First-principles data

PBEsol predicts that C diffusion along the Σ3 (112)[1-10] symmetric tilt grain boundary in fcc Rh (remark: the same calculation in r2SCAN missed its lab check) has an energy barrier for interstitial carbon migration parallel to [1-10] of 0.56 eV and an energy barrier for interstitial carbon migration parallel to [11-1] of 2.18 eV.